{"compound": "Mg₂PBr", "space_group": "P6̄m2, hexagonal", "method": "DFT-r2SCAN", "unit cell dimension a [Å]": 4.586, "cell parameter along the c axis [Å]": 5.338, "density ρ [g/cm³]": 2.724, "mean distance to the closest neighbouring atom [Å]": 2.648}